He migration by the interstitial mechanism in Ti (P63/mmc) was studied in r2SCAN+rVV10 on rescaled r2SCAN geometries (remark: not checked against measurements), where its classical (001) in-plane migration barrier (no ZPE) equals 0.36 eV and its migration energy Em within the (001) plane including r2SCAN ZPE equals 0.30 eV. Within RPBE on rescaled r2SCAN geometries, bromine hopping between interstitial positions in TiAl3 (I4/mmm) (host Al pushed off its site and replaced by Br in the relaxed initial state) (remark: not checked against measurements) is found to have a classical (001) in-plane migration barrier (no ZPE) of 0.98 eV and a migration energy Em within the (001) plane including r2SCAN ZPE of 0.99 eV. Within r2SCAN+rVV10 on rescaled r2SCAN geometries, sulfur hopping between interstitial positions in VSi2 (P6_222) (pathway passes through substitutional S on the Si site, with the Si atom kicked out) (remark: not checked against measurements; an unconverged hop may be higher; reaching this path from the most stable site may cost more; by separate channels that join only at a higher energy) is found to have a classical (001) in-plane migration barrier (no ZPE) of 0.67 eV and a migration energy Em within the (001) plane including r2SCAN ZPE of 0.66 eV. Within r²SCAN, F migration by the interstitial mechanism in HfB2 (P6/mmm) (remark: not checked against measurements) is found to have a classical (001) in-plane migration barrier (no ZPE) of 1.43 eV and an Em in the (001) plane (incl. ZPE) of 1.40 eV. Within r2SCAN+rVV10 on rescaled r2SCAN geometries, chlorine hopping between interstitial positions in Hf (P6_3/mmc) (remark: not checked against measurements) is found to have a classical (001) in-plane migration barrier (no ZPE) of 2.09 eV and a migration energy Em within the (001) plane including r2SCAN ZPE of 2.07 eV.